orthorhombic RuCoNiSi6 (space group No. 44), (001) biaxial strain, ε = +0.5% by PET-OMat-S (machine-learned potential) => average volume per atom 13.9 Å3/atom
rhombohedral CsPt2S3 (space group No. 166) by HSE06@PBE => calculated bandgap energy 2.20 eV